DFT results

## NbAg3Zn2 (P4/mmm), using the NbPd3Zn2 cell parameters
DFT-PBEsol results
density of states N(E) averaged over approximately EF ± 0.2 eV: 0.484 states/eV per atom

## C28H14Cl2N4 (P-1), +2.25% biaxial strain in the (001) plane, other dimensions held
rVV10 results
remark: without LO-TO splitting
highest-frequency Γ mode without LO–TO splitting: 3118 cm^-1

## LiH3N3C3S3Cl (R3m)
PBEsol0 results
calculated minimum direct energy gap: 3.868 eV

## ZnFeIr2 (Fm-3m)
PET-OMat-S (machine-learned potential) results
Hill-averaged shear modulus GH: 96.01 GPa
Hill-averaged Young's modulus: 253.7 GPa
elastic stiffness constant C11: 319.6 GPa
elastic stiffness constant C12: 194.5 GPa
elastic stiffness constant C44: 128.0 GPa
Poisson's ratio (Voigt–Reuss–Hill average): 0.321